η-N2Ti3 (R-3m), under 15 GPa by r2SCAN meta-GGA => lattice parameter a 2.935 Å, lattice parameter c 21.11 Å, density 5.428 g/cm^3, average nearest-neighbor distance ⟨d_NN⟩ 2.060 Å, shortest N–neighbor distance in the first coordination shell 2.053 Å, longest N bond length in the first coordination shell 2.087 Å
AlGaNP (P3m1), under 4.5 GPa by r2SCAN meta-GGA => lattice parameter a 3.467 Å, lattice parameter c 5.742 Å, density 3.937 g/cm^3, average nearest-neighbor distance ⟨d_NN⟩ 2.013 Å, shortest N–neighbor distance in the first coordination shell 1.867 Å, longest N bond length in the first coordination shell 2.082 Å